DFT results

compound  case  method  remark  result
MoO(HCl)(NH)Cl3 adsorbed on Mo/N-terminated β-Mo2N(001)  -  rev-vdW-DF2  some starts fell apart, so it may be short-lived  minimum Mo-Mo bond length between adsorbate and surface 2.46 Å; closest Cl(ads)–Mo(surf) contact 2.52 Å; closest N(ads)–Mo(surf) contact 2.06 Å; closest O(ads)–Mo(surf) contact 1.99 Å; longest molybdenum-chlorine bond length in the adsorbate 2.65 Å; d(Cl–H) in the adsorbate 1.40 Å
Mo(C6H6)(CO) adsorbed on the Mo(110) surface precovered with 8.0 × 10^14 O atoms/cm²  slab cell with a surface area of 1.12 nm²  rev-vdW-DF2  the layer rearranges into a higher form than its reference, and a lower one may exist  minimum Mo-Mo bond length between adsorbate and surface 2.58 Å; closest C(ads)–Mo(surf) contact 2.16 Å; closest O(ads)–Mo(surf) contact 2.15 Å; longest molybdenum-carbon bond length in the adsorbate 2.41 Å; length of the longest C-C bond within the adsorbed species 1.43 Å; d(C–O) in the adsorbate 1.33 Å